First-principles data

We ran r²SCAN with half a core hole on an O atom (of a hydroxyl; neighbours Zn at 2.03 Å (which has 4 O), Zn at 2.11 Å (4 O), Zn at 2.12 Å (4 O); H at 0.971 Å; 0.97 Å from the defect) at interstitial H (charge +1; as a hydroxyl; nearest metals Zn at 2.5 Å, Zn at 2.6 Å, Zn at 2.6 Å, In at 2.7 Å and In at 3.2 Å) in amorphous InGaZnO4 of low density (5.24 g/cm³) (1 eV broadening, energy scale calibrated to ZnO's measured peak) (remark: such values missed their lab check; a learned potential made the glass; includes a lasting rearrangement of the glass) and found that its O K-edge absorption onset at a cross section of 0.25 Mb is 533.88 eV, its O K-edge XAS centroid (528–548 eV) is 539.85 eV, its O K-edge XANES peak energy (peak 1 of 2) is 539.2 eV and its energy position of oxygen K-edge XANES peak 2 of 2 is 541.2 eV.